Relaxed structures from a DFT study of the etch step (*O)2(*S)SiF + HF(g) + NH3(g) → (*O)2SiF2 + *SH + NH3(g) (HF breaking the Si-S back bond, with NH3 as the proton's relay; S in place of one of the site's O neighbours) on α-cristobalite SiO2(101) with 4.9 single silanols per nm²

They can include metastable forms, forms that only their symmetry keeps from distorting, and reference structures, such as a clean host or a free molecule. Many lattices were held, and may come from another functional. Learned potentials proposed many of the starting structures, and made any amorphous part.

A slab (2 F, 19 H, 1 N, 62 O, 1 S and 32 Si atoms), relaxed in r2SCAN+rVV10 with the first 40 atoms held:
117
Lattice="12.8567 0 0 -2.0524 12.6918 0 0 0 25" pbc="T T F"
H 7.08 2.814 6
H 3.353 5.987 6
H -0.375 9.16 6
H 8.755 12.333 6
H 1.73 0.184 6.474
H 10.859 3.357 6.474
H 7.132 6.53 6.474
H 3.405 9.703 6.474
O 5.86 1.102 7.332
O 2.133 4.275 7.332
O 11.262 7.448 7.332
O 7.535 10.621 7.332
Si 6.589 2.542 7.355
Si 2.862 5.715 7.355
Si -0.866 8.888 7.355
Si 8.264 12.061 7.355
Si 2.254 0.295 7.843
O 9.267 0.518 7.774
Si 11.383 3.467 7.843
O 5.539 3.691 7.774
Si 7.656 6.64 7.843
O 1.812 6.864 7.774
Si 3.929 9.813 7.843
O 10.941 10.037 7.774
O 0 2.816 7.898
O 9.129 5.989 7.898
O 5.402 9.162 7.898
O 1.675 12.335 7.898
Si 5.232 0.017 8.345
O 2.383 1.84 8.29
Si 1.505 3.19 8.345
O 11.512 5.013 8.29
Si 10.634 6.363 8.345
O 7.785 8.186 8.29
Si 6.907 9.536 8.345
O 4.058 11.358 8.29
O 7.806 2.577 8.414
O 4.078 5.75 8.414
O 0.351 8.923 8.414
O 9.481 12.096 8.414
Si 1.644 8.063 8.848
Si 10.781 11.239 8.844
Si 9.102 1.715 8.855
O 10.409 2.666 8.867
Si 5.376 4.892 8.859
O 6.681 5.846 8.863
O 2.953 9.017 8.868
O -0.774 12.195 8.864
O 5.253 0.64 9.833
O 1.583 3.897 9.792
O 10.682 7.022 9.814
O 6.916 10.137 9.851
O 1.385 7.483 10.329
O 10.578 10.669 10.338
O 8.921 1.121 10.367
O 5.195 4.312 10.356
Si 4.541 0.362 11.247
O 0.247 2.195 11.184
Si 0.959 3.644 11.248
O 1.707 11.639 11.197
O 9.162 5.504 11.296
Si 10.043 6.856 11.282
Si 6.319 9.885 11.331
O 5.566 8.463 11.375
O 3.544 1.579 11.594
O -0.104 4.796 11.612
O 9.117 8.134 11.598
O 5.287 11.105 11.663
Si 9.575 1.471 11.809
Si 1.971 7.644 11.828
Si -1.725 10.895 11.839
Si 5.726 4.483 11.883
O 3.431 6.978 11.882
O 11.033 0.805 11.976
O 9.703 3.062 12.012
O 7.215 3.871 12.037
O -0.303 10.16 12.033
O 2.117 9.212 12.22
O -1.489 12.462 12.163
Si 12.581 1.141 12.291
Si 8.734 4.334 12.329
O 5.794 6.03 12.328
Si 1.234 10.555 12.315
O 5.678 0.325 12.404
O 2.129 3.673 12.367
O 11.226 6.809 12.38
Si 4.906 7.386 12.415
O 7.48 9.971 12.456
Si 3.389 2.728 12.732
O 4.727 3.622 12.832
Si -0.335 5.925 12.756
O 0.959 6.892 12.845
Si 8.86 9.18 12.806
Si 4.911 12.149 12.82
O 10.058 10.275 12.867
S 8.48 0.739 13.498
O -0.104 1.778 13.782
O 1.415 11.243 13.785
O 8.877 4.794 13.869
O 4.742 7.979 13.886
H 0.808 1.786 14.116
O 2.972 2.017 14.143
F 4.519 11.346 14.14
H 9.74 5.093 14.181
O -0.696 5.217 14.174
O 8.801 8.479 14.247
H 3.372 1.16 14.332
H -0.339 4.337 14.337
H 2.119 10.875 14.33
H 5.455 8.318 14.476
H 7.934 8.394 14.708
H 7.451 11.649 14.831
H 8.698 10.753 15.449
F 6.573 8.878 15.467
H 7.076 9.978 15.537
N 7.719 11.004 15.579
H 7.614 11.481 16.468

A slab (2 F, 19 H, 1 N, 62 O, 1 S and 32 Si atoms), relaxed in r2SCAN+rVV10 with the first 40 atoms held:
117
Lattice="12.8567 0 0 -2.0524 12.6918 0 0 0 25" pbc="T T F"
H 7.08 2.814 6
H 3.353 5.987 6
H -0.375 9.16 6
H 8.755 12.333 6
H 1.73 0.184 6.474
H 10.859 3.357 6.474
H 7.132 6.53 6.474
H 3.405 9.703 6.474
O 5.86 1.102 7.332
O 2.133 4.275 7.332
O 11.262 7.448 7.332
O 7.535 10.621 7.332
Si 6.589 2.542 7.355
Si 2.862 5.715 7.355
Si -0.866 8.888 7.355
Si 8.264 12.061 7.355
Si 2.254 0.295 7.843
O 9.267 0.518 7.774
Si 11.383 3.467 7.843
O 5.539 3.691 7.774
Si 7.656 6.64 7.843
O 1.812 6.864 7.774
Si 3.929 9.813 7.843
O 10.941 10.037 7.774
O 0 2.816 7.898
O 9.129 5.989 7.898
O 5.402 9.162 7.898
O 1.675 12.335 7.898
Si 5.232 0.017 8.345
O 2.383 1.84 8.29
Si 1.505 3.19 8.345
O 11.512 5.013 8.29
Si 10.634 6.363 8.345
O 7.785 8.186 8.29
Si 6.907 9.536 8.345
O 4.058 11.358 8.29
O 7.806 2.577 8.414
O 4.078 5.75 8.414
O 0.351 8.923 8.414
O 9.481 12.096 8.414
Si 10.776 11.239 8.836
Si 9.101 1.709 8.868
O 10.407 2.667 8.865
Si 5.378 4.891 8.856
O 6.681 5.849 8.865
Si 1.653 8.066 8.855
O 2.957 9.02 8.866
O -0.776 12.191 8.87
O 5.279 0.66 9.816
O 1.553 3.853 9.814
O 10.697 7.043 9.808
O 6.855 10.22 9.807
O 10.521 10.639 10.315
O 8.941 1.117 10.384
O 5.192 4.321 10.357
O 1.485 7.502 10.362
O 9.227 5.432 11.219
O 1.803 11.628 11.187
Si 4.672 0.341 11.275
O 0.154 2.191 11.255
Si 0.946 3.606 11.278
Si 10.066 6.803 11.266
O 5.638 8.465 11.312
Si 6.302 9.944 11.294
O 3.627 1.537 11.626
O 9.068 8.012 11.639
O -0.071 4.796 11.654
Si -1.72 10.852 11.787
O 5.218 11.038 11.777
Si 9.49 1.447 11.88
Si 5.743 4.468 11.876
Si 2.019 7.701 11.882
O -0.282 10.152 11.886
O 9.744 3.039 12.03
O 7.24 3.877 12.008
O 10.948 0.728 12.122
O 3.498 7.092 12.076
O -1.557 12.419 12.136
Si 12.516 1.095 12.329
Si 8.768 4.309 12.294
O 5.832 6.017 12.327
O 2.116 9.26 12.298
O 7.59 10.053 12.27
Si 1.214 10.604 12.294
O 5.823 0.305 12.376
O 2.138 3.601 12.369
O 11.243 6.799 12.372
Si 5.047 7.421 12.408
Si 3.429 2.688 12.739
Si 8.852 9.168 12.73
O 4.735 3.636 12.837
Si -0.302 5.948 12.769
O 0.992 6.909 12.855
O 10.129 10.161 12.857
Si 4.897 11.972 13.098
S 8.296 0.954 13.548
O 8.914 4.864 13.809
O 1.156 11.304 13.761
O -0.124 1.629 13.856
O 5.332 8.008 13.901
H 8.768 12.039 13.863
H 0.805 1.694 14.133
H 9.81 5.009 14.143
H 5.223 8.955 14.064
F 5.923 10.953 14.125
O 3.011 2.006 14.167
O -0.682 5.29 14.21
H 2.035 11.364 14.172
F 3.758 11.488 14.19
H 3.372 1.127 14.33
O 8.622 8.645 14.254
H 7.829 8.115 14.409
H -0.145 4.559 14.527
H 7.4 11.37 14.531
N 8.394 11.651 14.735
H 8.939 10.834 15.018
H 8.406 12.386 15.438

A slab (2 F, 19 H, 1 N, 62 O, 1 S and 32 Si atoms), relaxed in r2SCAN+rVV10 with the first 40 atoms held:
117
Lattice="12.8567 0 0 -2.0524 12.6918 0 0 0 25" pbc="T T F"
H 7.08 2.814 6
H 3.353 5.987 6
H -0.375 9.16 6
H 8.755 12.333 6
H 1.73 0.184 6.474
H 10.859 3.357 6.474
H 7.132 6.53 6.474
H 3.405 9.703 6.474
O 5.86 1.102 7.332
O 2.133 4.275 7.332
O 11.262 7.448 7.332
O 7.535 10.621 7.332
Si 6.589 2.542 7.355
Si 2.862 5.715 7.355
Si -0.866 8.888 7.355
Si 8.264 12.061 7.355
Si 2.254 0.295 7.843
O 9.267 0.518 7.774
Si 11.383 3.467 7.843
O 5.539 3.691 7.774
Si 7.656 6.64 7.843
O 1.812 6.864 7.774
Si 3.929 9.813 7.843
O 10.941 10.037 7.774
O 0 2.816 7.898
O 9.129 5.989 7.898
O 5.402 9.162 7.898
O 1.675 12.335 7.898
Si 5.232 0.017 8.345
O 2.383 1.84 8.29
Si 1.505 3.19 8.345
O 11.512 5.013 8.29
Si 10.634 6.363 8.345
O 7.785 8.186 8.29
Si 6.907 9.536 8.345
O 4.058 11.358 8.29
O 7.806 2.577 8.414
O 4.078 5.75 8.414
O 0.351 8.923 8.414
O 9.481 12.096 8.414
Si 10.775 11.241 8.842
Si 9.105 1.716 8.854
O 10.409 2.67 8.86
Si 5.377 4.895 8.855
O 6.681 5.849 8.863
Si 1.642 8.058 8.85
O 2.951 9.012 8.869
O -0.772 12.187 8.868
O 1.581 3.882 9.796
O 10.714 7.044 9.803
O 6.944 10.145 9.845
O 5.258 0.57 9.873
O 1.378 7.439 10.318
O 10.504 10.697 10.341
O 8.934 1.134 10.355
O 5.186 4.342 10.361
O 0.198 2.164 11.163
Si 0.931 3.606 11.232
O 9.101 5.542 11.19
Si 10.044 6.842 11.245
Si 4.585 0.326 11.326
O 5.44 8.572 11.308
Si 6.301 9.946 11.31
O 1.684 11.633 11.283
O 3.608 1.59 11.619
O -0.158 4.739 11.578
O 9.134 8.126 11.587
O 5.451 11.255 11.686
Si 9.476 1.539 11.83
Si 1.892 7.612 11.841
Si 11.054 10.921 11.838
O 9.711 3.145 11.921
Si 5.698 4.549 11.887
O 3.385 7.023 11.958
O -0.401 10.171 12
O 10.937 0.844 12.079
O 7.19 3.962 12.067
O -1.599 12.474 12.222
Si 12.496 1.173 12.306
Si 8.729 4.388 12.269
O 5.771 6.114 12.302
O 1.932 9.161 12.253
O 2.089 3.634 12.358
O 11.186 6.745 12.381
Si 4.884 7.465 12.367
Si 1.129 10.551 12.363
O 5.657 0.281 12.542
O 7.444 9.884 12.463
Si 3.394 2.746 12.732
Si -0.383 5.841 12.742
O 4.681 3.716 12.839
O 0.917 6.789 12.842
Si 8.834 9.141 12.788
O 9.969 10.307 12.89
Si 4.789 11.916 13.02
F 3.682 10.686 13.329
S 8.246 1.043 13.423
O -0.138 1.839 13.788
O 8.958 4.934 13.782
O 5 8.056 13.874
O 1.121 11.174 13.871
H 4.59 8.922 14.008
H 0.789 1.856 14.08
H 9.876 5.008 14.082
O -0.764 5.097 14.141
H 8.986 11.51 14.078
O 2.978 2.063 14.159
H -0.455 4.188 14.246
O 8.79 8.495 14.271
H 1.99 11.088 14.281
H 7.623 12.57 14.25
H 3.391 1.217 14.365
H 8.248 7.712 14.413
F 5.448 11.454 14.466
N 8.251 11.828 14.723
H 7.642 11.041 14.946
H 8.667 12.206 15.569

A slab (2 F, 19 H, 1 N, 62 O, 1 S and 32 Si atoms), relaxed in r2SCAN+rVV10 with the first 40 atoms held:
117
Lattice="12.8567 0 0 -2.0524 12.6918 0 0 0 25" pbc="T T F"
H 7.08 2.814 6
H 3.353 5.987 6
H -0.375 9.16 6
H 8.755 12.333 6
H 1.73 0.184 6.474
H 10.859 3.357 6.474
H 7.132 6.53 6.474
H 3.405 9.703 6.474
O 5.86 1.102 7.332
O 2.133 4.275 7.332
O 11.262 7.448 7.332
O 7.535 10.621 7.332
Si 6.589 2.542 7.355
Si 2.862 5.715 7.355
Si -0.866 8.888 7.355
Si 8.264 12.061 7.355
Si 2.254 0.295 7.843
O 9.267 0.518 7.774
Si 11.383 3.467 7.843
O 5.539 3.691 7.774
Si 7.656 6.64 7.843
O 1.812 6.864 7.774
Si 3.929 9.813 7.843
O 10.941 10.037 7.774
O 0 2.816 7.898
O 9.129 5.989 7.898
O 5.402 9.162 7.898
O 1.675 12.335 7.898
Si 5.232 0.017 8.345
O 2.383 1.84 8.29
Si 1.505 3.19 8.345
O 11.512 5.013 8.29
Si 10.634 6.363 8.345
O 7.785 8.186 8.29
Si 6.907 9.536 8.345
O 4.058 11.358 8.29
O 7.806 2.577 8.414
O 4.078 5.75 8.414
O 0.351 8.923 8.414
O 9.481 12.096 8.414
Si 9.106 1.718 8.848
Si 1.644 8.055 8.849
Si 10.77 11.238 8.842
O 10.412 2.665 8.85
Si 5.377 4.892 8.854
O 6.677 5.851 8.861
O 2.948 9.017 8.871
O -0.771 12.18 8.868
O 1.615 3.908 9.779
O 10.72 7.065 9.795
O 6.91 10.15 9.85
O 5.236 0.55 9.889
O 5.215 4.298 10.349
O 1.42 7.396 10.307
O 10.456 10.685 10.323
O 8.958 1.154 10.362
O 0.385 2.163 11.212
O 9.062 5.643 11.185
Si 4.561 0.306 11.343
Si 1.05 3.628 11.25
Si 10.064 6.901 11.252
O 5.533 8.466 11.316
Si 6.332 9.872 11.328
O 1.677 11.607 11.32
O -0.078 4.72 11.607
O 9.205 8.203 11.625
O 3.629 1.569 11.699
Si 9.688 1.635 11.732
O 9.86 3.247 11.708
Si 1.938 7.576 11.827
Si 11.059 10.88 11.803
O 5.341 11.082 11.765
O 11.097 0.868 11.903
Si 5.8 4.463 11.855
O -0.416 10.059 11.861
O 7.301 3.872 11.978
O 3.436 6.997 11.978
O -1.478 12.419 12.147
Si 8.817 4.4 12.187
O 1.965 9.14 12.187
Si 12.649 1.134 12.297
O 2.249 3.719 12.325
O 5.852 6.024 12.273
Si 1.072 10.47 12.312
O 11.221 6.718 12.362
Si 4.96 7.363 12.368
O 7.474 9.913 12.461
O 5.668 0.172 12.551
Si -0.344 5.834 12.746
Si 3.48 2.766 12.795
O 4.845 3.623 12.85
O 0.956 6.791 12.845
Si 8.871 9.204 12.846
O 10.032 10.329 12.926
Si 4.548 11.648 13.029
S 8.531 1.245 13.446
F 3.571 10.474 13.536
O 9.03 4.826 13.732
O 0.023 1.72 13.79
O 0.935 11.019 13.845
H 9.403 0.336 13.905
O 5.123 7.907 13.891
H 9.937 4.939 14.051
O -0.727 5.111 14.154
H 4.574 8.654 14.151
O 3.163 2.184 14.272
H -0.359 4.232 14.31
O 8.809 8.512 14.302
H 1.757 11.065 14.341
H 2.224 1.999 14.406
F 5.312 11.748 14.411
H 0.155 0.961 14.474
H 8.08 7.914 14.493
H -0.662 11.927 14.927
H 10.623 11.58 15.135
N -1.533 12.296 15.31
H -1.423 12.366 16.316

A slab (2 F, 19 H, 1 N, 62 O, 1 S and 32 Si atoms), relaxed in r2SCAN+rVV10 with the first 40 atoms held:
117
Lattice="12.8567 0 0 -2.0524 12.6918 0 0 0 25" pbc="T T F"
H 7.08 2.814 6
H 3.353 5.987 6
H -0.375 9.16 6
H 8.755 12.333 6
H 1.73 0.184 6.474
H 10.859 3.357 6.474
H 7.132 6.53 6.474
H 3.405 9.703 6.474
O 5.86 1.102 7.332
O 2.133 4.275 7.332
O 11.262 7.448 7.332
O 7.535 10.621 7.332
Si 6.589 2.542 7.355
Si 2.862 5.715 7.355
Si -0.866 8.888 7.355
Si 8.264 12.061 7.355
Si 2.254 0.295 7.843
O 9.267 0.518 7.774
Si 11.383 3.467 7.843
O 5.539 3.691 7.774
Si 7.656 6.64 7.843
O 1.812 6.864 7.774
Si 3.929 9.813 7.843
O 10.941 10.037 7.774
O 0 2.816 7.898
O 9.129 5.989 7.898
O 5.402 9.162 7.898
O 1.675 12.335 7.898
Si 5.232 0.017 8.345
O 2.383 1.84 8.29
Si 1.505 3.19 8.345
O 11.512 5.013 8.29
Si 10.634 6.363 8.345
O 7.785 8.186 8.29
Si 6.907 9.536 8.345
O 4.058 11.358 8.29
O 7.806 2.577 8.414
O 4.078 5.75 8.414
O 0.351 8.923 8.414
O 9.481 12.096 8.414
Si 10.781 11.24 8.842
Si 9.101 1.714 8.857
O 10.408 2.665 8.868
Si 5.376 4.891 8.856
O 6.68 5.847 8.864
Si 1.646 8.064 8.85
O 2.953 9.018 8.868
O -0.773 12.194 8.864
O 5.253 0.635 9.834
O 1.592 3.898 9.79
O 10.666 7.029 9.815
O 6.924 10.138 9.851
O 5.193 4.297 10.349
O 1.4 7.493 10.339
O 10.571 10.667 10.332
O 8.907 1.122 10.368
O 0.289 2.16 11.165
Si 0.974 3.622 11.245
O 1.724 11.622 11.205
Si 4.554 0.348 11.253
O 9.182 5.445 11.254
Si 10.032 6.818 11.281
O 5.521 8.443 11.293
Si 6.302 9.854 11.314
O 3.55 1.558 11.606
O -0.106 4.758 11.609
O 9.072 8.057 11.652
O 5.265 11.067 11.657
Si 9.576 1.436 11.813
Si -1.74 10.877 11.837
O 11.05 0.793 11.918
Si 5.73 4.459 11.873
O 3.423 6.983 11.938
Si 1.959 7.639 11.851
O 7.218 3.849 12.028
O -0.312 10.144 12.013
O 9.701 3.023 12.056
O -1.492 12.438 12.187
Si 12.586 1.126 12.275
Si 8.739 4.307 12.32
O 5.803 6.011 12.303
O 2.096 9.201 12.274
Si 1.215 10.552 12.32
O 5.703 0.323 12.398
O 2.143 3.663 12.364
O 11.219 6.768 12.374
Si 4.931 7.374 12.378
O 7.44 9.898 12.462
Si 3.396 2.712 12.738
O 4.733 3.609 12.83
Si -0.342 5.885 12.753
O 0.944 6.864 12.845
Si 8.841 9.149 12.829
O 10.036 10.241 12.84
Si 4.93 12.135 12.807
S 8.549 0.631 13.506
O -0.129 1.801 13.753
O 8.873 4.83 13.842
O 4.948 8.03 13.842
O 1.372 11.273 13.78
H 0.768 1.785 14.123
F 4.496 11.327 14.129
O 2.984 2.005 14.152
H 9.752 5.054 14.174
O -0.692 5.162 14.167
H 3.342 1.124 14.311
H -0.403 4.248 14.276
O 8.821 8.551 14.314
H 1.999 10.859 14.38
H 5.597 7.724 14.523
H 8.096 7.999 14.681
H 5.854 10.405 15.277
H 7.498 10.405 15.419
F 6.745 7.67 15.621
H 6.671 8.843 15.81
N 6.635 10.072 15.842
H 6.555 10.455 16.778

A slab (2 F, 19 H, 1 N, 62 O, 1 S and 32 Si atoms), relaxed in r2SCAN+rVV10 with the first 40 atoms held:
117
Lattice="12.8567 0 0 -2.0524 12.6918 0 0 0 25" pbc="T T F"
H 7.08 2.814 6
H 3.353 5.987 6
H -0.375 9.16 6
H 8.755 12.333 6
H 1.73 0.184 6.474
H 10.859 3.357 6.474
H 7.132 6.53 6.474
H 3.405 9.703 6.474
O 5.86 1.102 7.332
O 2.133 4.275 7.332
O 11.262 7.448 7.332
O 7.535 10.621 7.332
Si 6.589 2.542 7.355
Si 2.862 5.715 7.355
Si -0.866 8.888 7.355
Si 8.264 12.061 7.355
Si 2.254 0.295 7.843
O 9.267 0.518 7.774
Si 11.383 3.467 7.843
O 5.539 3.691 7.774
Si 7.656 6.64 7.843
O 1.812 6.864 7.774
Si 3.929 9.813 7.843
O 10.941 10.037 7.774
O 0 2.816 7.898
O 9.129 5.989 7.898
O 5.402 9.162 7.898
O 1.675 12.335 7.898
Si 5.232 0.017 8.345
O 2.383 1.84 8.29
Si 1.505 3.19 8.345
O 11.512 5.013 8.29
Si 10.634 6.363 8.345
O 7.785 8.186 8.29
Si 6.907 9.536 8.345
O 4.058 11.358 8.29
O 7.806 2.577 8.414
O 4.078 5.75 8.414
O 0.351 8.923 8.414
O 9.481 12.096 8.414
Si 10.777 11.237 8.849
Si 9.103 1.715 8.854
O 10.408 2.669 8.869
Si 5.378 4.89 8.855
O 6.679 5.849 8.863
Si 1.651 8.063 8.857
O 2.953 9.023 8.865
O -0.773 12.189 8.867
O 5.203 0.626 9.844
O 1.572 3.925 9.774
O 10.686 7.038 9.808
O 6.921 10.175 9.827
O 5.221 4.285 10.349
O 10.527 10.668 10.337
O 8.919 1.136 10.372
O 1.473 7.478 10.352
O 0.361 2.162 11.194
Si 0.978 3.655 11.238
O 9.158 5.465 11.213
Si 4.555 0.417 11.308
Si 10.017 6.834 11.253
O 5.513 8.509 11.292
Si 6.284 9.926 11.283
O 1.733 11.696 11.388
O -0.14 4.766 11.596
O 9.046 8.071 11.597
O 5.253 11.138 11.61
O 3.583 1.652 11.67
Si 9.61 1.465 11.801
Si -1.751 10.847 11.839
O 11.087 0.845 11.904
Si 5.745 4.501 11.87
Si 1.968 7.683 11.886
O -0.326 10.108 11.943
O 9.712 3.054 12.046
O 7.228 3.89 12.097
O 3.441 7.057 12.103
O 5.846 6.071 12.217
O -1.514 12.406 12.197
Si 12.628 1.127 12.29
O 2.163 3.785 12.324
Si 8.761 4.341 12.307
O 2.074 9.244 12.271
O 5.769 0.437 12.394
O 11.175 6.778 12.38
Si 4.982 7.428 12.391
O 7.447 9.995 12.401
Si 1.155 10.571 12.42
Si -0.364 5.905 12.731
Si 3.387 2.827 12.782
O 0.918 6.881 12.83
Si 8.784 9.164 12.763
Si 4.944 12.178 12.793
O 4.741 3.713 12.866
O 10.042 10.174 12.861
S 8.62 0.614 13.491
O -0.08 1.792 13.769
O 9.008 4.907 13.814
O 5.153 8.024 13.887
O 1.061 11.084 13.93
H 0.829 1.809 14.119
H 9.937 4.929 14.095
O -0.746 5.184 14.146
F 4.523 11.373 14.102
O 2.903 2.233 14.202
H 6.055 8.172 14.2
O 8.438 8.435 14.177
H -0.327 4.335 14.328
H 8.902 7.619 14.389
H 1.626 11.74 14.378
H 3.437 1.53 14.647
F 4.282 0.344 15.275
H 7.037 1.336 15.498
H 5.343 0.549 15.684
N 6.496 0.75 16.133
H 4.92 12.546 16.196
H 6.481 1.185 17.05

A slab (2 F, 19 H, 1 N, 62 O, 1 S and 32 Si atoms), relaxed in r2SCAN+rVV10 with the first 40 atoms held:
117
Lattice="12.8567 0 0 -2.0524 12.6918 0 0 0 25" pbc="T T F"
H 7.08 2.814 6
H 3.353 5.987 6
H -0.375 9.16 6
H 8.755 12.333 6
H 1.73 0.184 6.474
H 10.859 3.357 6.474
H 7.132 6.53 6.474
H 3.405 9.703 6.474
O 5.86 1.102 7.332
O 2.133 4.275 7.332
O 11.262 7.448 7.332
O 7.535 10.621 7.332
Si 6.589 2.542 7.355
Si 2.862 5.715 7.355
Si -0.866 8.888 7.355
Si 8.264 12.061 7.355
Si 2.254 0.295 7.843
O 9.267 0.518 7.774
Si 11.383 3.467 7.843
O 5.539 3.691 7.774
Si 7.656 6.64 7.843
O 1.812 6.864 7.774
Si 3.929 9.813 7.843
O 10.941 10.037 7.774
O 0 2.816 7.898
O 9.129 5.989 7.898
O 5.402 9.162 7.898
O 1.675 12.335 7.898
Si 5.232 0.017 8.345
O 2.383 1.84 8.29
Si 1.505 3.19 8.345
O 11.512 5.013 8.29
Si 10.634 6.363 8.345
O 7.785 8.186 8.29
Si 6.907 9.536 8.345
O 4.058 11.358 8.29
O 7.806 2.577 8.414
O 4.078 5.75 8.414
O 0.351 8.923 8.414
O 9.481 12.096 8.414
Si 1.646 8.064 8.85
Si 10.781 11.24 8.843
Si 9.101 1.714 8.857
O 10.408 2.665 8.868
Si 5.376 4.891 8.856
O 6.68 5.847 8.864
O 2.953 9.018 8.868
O -0.773 12.194 8.864
O 5.253 0.638 9.833
O 1.593 3.897 9.791
O 10.667 7.028 9.815
O 6.925 10.138 9.851
O 5.192 4.297 10.348
O 1.401 7.491 10.338
O 10.573 10.668 10.333
O 8.907 1.123 10.369
O 0.283 2.163 11.166
Si 0.972 3.623 11.244
O 1.726 11.621 11.201
Si 4.553 0.349 11.251
O 9.181 5.445 11.254
Si 10.033 6.818 11.282
O 5.522 8.444 11.296
Si 6.304 9.856 11.315
O 3.548 1.557 11.608
O -0.105 4.762 11.606
O 9.074 8.058 11.651
O 5.268 11.069 11.657
Si 9.573 1.438 11.814
Si 1.96 7.639 11.849
Si -1.739 10.879 11.839
O 11.046 0.793 11.923
Si 5.729 4.459 11.872
O 3.424 6.983 11.938
O 7.217 3.847 12.027
O -0.31 10.15 12.017
O 9.7 3.025 12.056
O -1.494 12.441 12.187
Si 12.582 1.128 12.276
Si 8.736 4.309 12.32
O 5.804 6.011 12.302
O 2.099 9.202 12.269
Si 1.219 10.553 12.319
O 5.702 0.323 12.397
O 2.139 3.662 12.364
O 11.218 6.767 12.377
Si 4.932 7.374 12.378
O 7.443 9.899 12.462
Si 3.394 2.713 12.739
O 4.73 3.611 12.83
Si -0.341 5.886 12.754
O 0.944 6.867 12.844
Si 8.843 9.15 12.828
O 10.039 10.24 12.841
Si 4.93 12.136 12.806
S 8.542 0.638 13.507
O -0.131 1.802 13.755
O 8.866 4.833 13.842
O 4.95 8.027 13.844
O 1.379 11.27 13.781
H 0.767 1.788 14.122
F 4.492 11.326 14.126
O 2.983 2.008 14.153
H 9.744 5.061 14.175
O -0.685 5.162 14.168
H 3.343 1.128 14.315
H -0.397 4.248 14.275
O 8.821 8.548 14.313
H 2.049 10.886 14.355
H 5.596 7.716 14.525
H 8.098 7.993 14.677
H 5.869 10.39 15.26
H 7.506 10.401 15.464
F 6.744 7.662 15.629
H 6.67 8.823 15.82
N 6.63 10.062 15.854
H 6.511 10.445 16.785

A slab (2 F, 16 H, 62 O, 1 S and 32 Si atoms), relaxed in r2SCAN+rVV10 with the first 40 atoms held:
113
Lattice="12.8567 0 0 -2.0524 12.6918 0 0 0 25" pbc="T T F"
H 7.08 2.814 6
H 3.353 5.987 6
H -0.375 9.16 6
H 8.755 12.333 6
H 1.73 0.184 6.474
H 10.859 3.357 6.474
H 7.132 6.53 6.474
H 3.405 9.703 6.474
O 5.86 1.102 7.332
O 2.133 4.275 7.332
O 11.262 7.448 7.332
O 7.535 10.621 7.332
Si 6.589 2.542 7.355
Si 2.862 5.715 7.355
Si -0.866 8.888 7.355
Si 8.264 12.061 7.355
Si 2.254 0.295 7.843
O 9.267 0.518 7.774
Si 11.383 3.467 7.843
O 5.539 3.691 7.774
Si 7.656 6.64 7.843
O 1.812 6.864 7.774
Si 3.929 9.813 7.843
O 10.941 10.037 7.774
O 0 2.816 7.898
O 9.129 5.989 7.898
O 5.402 9.162 7.898
O 1.675 12.335 7.898
Si 5.232 0.017 8.345
O 2.383 1.84 8.29
Si 1.505 3.19 8.345
O 11.512 5.013 8.29
Si 10.634 6.363 8.345
O 7.785 8.186 8.29
Si 6.907 9.536 8.345
O 4.058 11.358 8.29
O 7.806 2.577 8.414
O 4.078 5.75 8.414
O 0.351 8.923 8.414
O 9.481 12.096 8.414
Si 9.097 1.713 8.846
Si 1.646 8.057 8.847
Si 10.769 11.237 8.847
O 10.406 2.663 8.854
Si 5.378 4.891 8.853
O 6.677 5.852 8.863
O 2.95 9.019 8.871
O -0.773 12.183 8.869
O 1.633 3.923 9.776
O 10.73 7.069 9.792
O 6.91 10.161 9.847
O 5.248 0.562 9.882
O 5.225 4.289 10.346
O 1.443 7.398 10.308
O 10.469 10.68 10.332
O 8.909 1.135 10.356
O 9.174 5.534 11.164
Si 4.581 0.288 11.331
O 0.697 2.074 11.258
Si 1.178 3.608 11.282
Si 10.107 6.84 11.254
O 5.601 8.441 11.32
Si 6.373 9.859 11.334
O 1.711 11.583 11.281
O 11.276 0.836 11.389
Si 9.836 1.528 11.63
O 3.658 1.547 11.721
O -0.013 4.616 11.688
O 9.186 8.089 11.662
O 9.904 3.135 11.759
Si 5.859 4.438 11.834
Si 1.99 7.565 11.819
O -0.359 10.016 11.795
Si 11.103 10.816 11.81
O 5.368 11.042 11.817
O 7.352 3.828 11.917
O 3.493 6.99 11.957
Si -0.168 1.066 12.148
Si 8.869 4.313 12.174
O 2.023 9.127 12.201
O -1.443 12.35 12.209
O 2.391 3.763 12.333
O 5.917 5.999 12.255
O 11.29 6.671 12.337
Si 1.11 10.452 12.288
Si 5.02 7.332 12.359
O 7.546 9.924 12.436
O 5.695 0.138 12.528
Si 3.575 2.753 12.813
Si -0.281 5.798 12.762
O 1.022 6.755 12.829
O 4.945 3.596 12.86
Si 8.898 9.137 12.856
O 10.105 10.206 12.919
Si 4.525 11.604 13.047
H 7.501 12.362 13.418
S 9.225 0.966 13.563
O 12.525 1.735 13.626
F 3.629 10.412 13.623
O 9.05 4.726 13.727
O 0.973 11.049 13.793
O 5.186 7.863 13.887
H 11.702 1.52 14.089
H 9.944 4.897 14.054
O -0.682 5.156 14.202
H 4.609 8.579 14.171
O 3.313 2.184 14.302
O 8.761 8.466 14.313
H 2.643 1.504 14.416
H 1.679 10.851 14.41
F 5.289 11.916 14.384
H -0.217 4.354 14.463
H 7.976 7.943 14.503
